AuIn2 (#225)
functional: r2SCAN
modulus of rigidity: 22 GPa
Young's modulus E: 59 GPa

Gd3CuO6 (#2)
functional: PBEsol
modulus of rigidity: 56 GPa
Young's modulus E: 148 GPa